{"formula": "BiRh₂La", "sg": "R-3m", "xc": "r2SCAN", "theoretical band gap with spin-orbit coupling [eV]": 0.00}
{"formula": "In₄Au₅Mg", "sg": "P1", "xc": "r2SCAN", "theoretical band gap with spin-orbit coupling [eV]": 0.00}
{"formula": "SnCa₂SrO", "sg": "P4/mmm", "xc": "HSE06", "theoretical band gap with spin-orbit coupling [eV]": 0.00}
{"formula": "Ga₄IrNi₃", "sg": "I4/mmm", "xc": "r2SCAN", "theoretical band gap with spin-orbit coupling [eV]": 0.00}